[r²SCAN+rVV10] InBi (P63mc), (0001) surface, ending in Bi over In and, on the other side, ending in In over Bi: mean surface energy = 0.60 J/m², mean tensile surface stress averaged over directions = 0.3 N/m
[HSE06] orthopyroxene MgGeO3, Li-on-Mg substitution, site 8c at 0.16 0.12 0.51 (remark: further charges may be stable): transition level above valence band (0/-1) = 1.14 eV, transition level below conduction band (0/-1) = 3.86 eV
[r2SCAN] α-quartz SiO2 (P3221), S-on-O substitution neighboring a N-on-O substitution (remark: the host may rearrange around N_O–S_O(+2)): transition level above valence band (+2/+1) = 0.41 eV
[HSE06] Ag3(NO3)2(N3) (Cmc21), (010) surface, ending in 2 O over Ag, from the bulk band edges: ionization potential = 6.62 eV
[r²SCAN with HSE06 band edges] Si5O(PO4)6 (R-3), interstitial H: transition level above valence band (+1/-1) = 4.33 eV, transition level below conduction band (+1/-1) = 3.51 eV
[r2SCAN] Cu2Hg0.5Mn0.5SnS4 (I-42m), chemically disordered alloy: mean nearest neighbour distances (Hg–S) = 2.56 Å, mean nearest neighbour distances (Mn–S) = 2.42 Å
[r²SCAN with HSE06 band edges] ordered Mg0.75Zn0.25S (P-43m), Mg-on-Zn antisite defect, in the growth that favours it most: formation energy with Fermi level at valence band top (charge +2) = 0.54 eV, formation energy with Fermi level at valence band top (charge 0) = -0.05 eV, formation energy with Fermi level at valence band top (charge -1) = 4.93 eV
[r²SCAN with HSE06 band edges] alpha-Ga4GeO8, Ga-on-Ge antisite defect, in the growth that favours it most (remark: further charges may be stable): formation energy with Fermi level in mid gap = 0.94 eV
[r²SCAN+U] SrFe3(P2O7)2 (P21/c), (010) surface, ending in O (out of FeO2) over O, P, O, FeO (out of FeO2) and O: calculated gap at face = 3.23 eV
[HSE06] bixbyite In2O3, W-on-In substitution neighboring a Ga-on-In substitution: binding energy (positive if they attract) (Ga_In(0) + W_In(+3) → Ga_In–W_In(+3)) = 0.21 eV
[r²SCAN with HSE06 band edges] NaBS2 (R-3c), Cl-on-S substitution, site 18e at 0.24 0 0.25 (remark: further charges may be stable): unpaired electrons (charge +1) = 0.00, unpaired electrons (charge 0) = 1
[r2SCAN] PdIn (Pm-3m), dilute limit of Si doping (remark: it replaces In): heat of solution at saturation = 0.89 eV, change of volume = -4.2 Å³ per solute atom
[r²SCAN with HSE06 band edges] Y2Mo3O12 (P-421m), Cl-on-O substitution, site 8f at 0.04 0.81 0.1, in the growth that favours it most: formation energy with Fermi level at valence band top (charge +1) = -2.02 eV, formation energy with Fermi level at valence band top (charge 0) = 1.98 eV, formation energy with Fermi level at valence band top (charge -1) = 7.54 eV
[HSE06] CaGa2As2 (P63/mmc), (10-11) surface, ending in half a plane of CaGa2 over Ga, from the bulk band edges: electron affinity = 2.87 eV
[r2SCAN] Ba4Sn2O (P21/m), (001) surface, ending in 2 Ba over Sn: outer atoms move out from slab middle (Ba) = -0.10 Å
[r²SCAN with HSE06 band edges] K2HfH6 (P-62m): p type limit above valence band = 2.09 eV, n type limit below conduction band = 0.48 eV